{"compound": "clean monoclinic ZrO2(-111) surface", "system": "surface Zr atom (bonded to 5 O, and to F of the adsorbate; 1.4 Å below the adsorbate-free surface's top heavy atom) beside reacted XeF2 (split into Xe (on Zr) and 2 × F (on Zr)), coverage 0.75 per nm²", "method": "HSE06 ΔSCF on r²SCAN+rVV10 geometries", "remark": "its lab check passed, but had no case like this; its calibration, in a metal, may not carry over; other products may be lower; less sure for a transition metal in a compound", "Zr 3d5/2 BE (vs. E_vac of the adsorbate-free surface, one-point calibration to experiment) [eV]": 186.89}